First-principles data

Q: What does r2SCAN meta-GGA give for a neutral Sn monovacancy in AuSn3Sr (I4mm) (Sn-rich chemical potentials)?
A: The formation energy E_f is 0.50 eV.

Task: estimate the r2SCAN meta-GGA result for a neutral N vacancy in NaHf3N4 (P63/mmc) (N-rich).
Answer: formation energy E_f 3.67 eV

Q: What does r2SCAN meta-GGA give for a neutral Al monovacancy in Al2Au3 (Pnma) (Al-rich chemical potentials)?
A: The formation energy E_f is 1.24 eV.

Q: What does r2SCAN+U give for a neutral O vacancy in FeTi2O5 (Cmcm) (O-rich)?
A: The formation energy E_f is 5.68 eV.

Q: What does r2SCAN meta-GGA give for a neutral S monovacancy in AsInS4 (I-4) (S-rich chemical potentials)?
A: The formation energy E_f is 0.85 eV.

Q: What does r2SCANh give for a neutral Se monovacancy in Al2BiSe4 (P4/nnc) (Se-rich chemical potentials)?
A: The formation energy E_f is 3.39 eV.

Task: estimate the r2SCAN meta-GGA result for a neutral N monovacancy in orthorhombic magnesium silicon nitride (N-rich chemical potentials).
Answer: formation energy E_f 5.76 eV

Q: What does r2SCAN meta-GGA give for a neutral O monovacancy in NbO6SbTi (P-1) (O-rich chemical potentials)?
A: The formation energy E_f is 4.38 eV.